Task: estimate the r2SCAN+rVV10 result for a surface Ir atom (bonded to 9 Ir, and to Ta of the adsorbate; 0.1 Å above the adsorbate-free surface's top heavy atom) beside the adsorbed product of the step TaCl5 → TaCl4* + Cl* on Ir(111) (clean surface) (areal coverage of 0.98 per square nanometer) (remark: the product may have lower forms).
Answer: shortest bond length Ir-Ir 2.65 Å, longest bond length Ir-Ir 2.84 Å and bond length Ir-Ta (to the adsorbate) 2.39 Å